Simulation summary

Task: estimate the DFT-PBE result for Heusler Ni2MnSn in Fm-3m.
Answer: DOS within ~0.2 eV of E_F 0.648 states/eV per atom, Fermi-surface average of v_F 4.501 10⁵ m/s, spin polarization near E_F -26.22 % and largest single-site spin moment (m_max) 3.583 Bohr magnetons